Simulation summary

Compound  Space group  Functional  Remark  Result
orthorhombic bismuth scandium selenide BiScSe3  Fddd, No. 70  r2SCAN+rVV10  -  density 5.84 g/cm3; decomposition energy ΔE_d (compound minus competing phases) 33 meV per atom; cohesive energy 4.15 eV/atom
rhombohedral scandium magnesium platinum phosphide Sc3MgPtP5  R-3m, No. 166  r2SCAN+rVV10  -  density 4.65 g/cm3; cohesive energy 5.08 eV/atom; density of states at the Fermi energy 0.179 per eV per atom
tetragonal Ti-Pt-Ag compound Ti2Pt3Ag  P4/mmm, No. 123  r2SCAN meta-GGA  the magnetic order is undecided  maximum local magnetic moment 0.26 μB; magnetization 0.00 T; magnitude of the spin polarisation P at the Fermi energy 0.00 %; ferromagnetic stabilization energy relative to the lowest competing magnetic order -3 meV per magnetic atom
GaGeSb  Pmma  r2SCAN+rVV10  -  incompressibility 56 GPa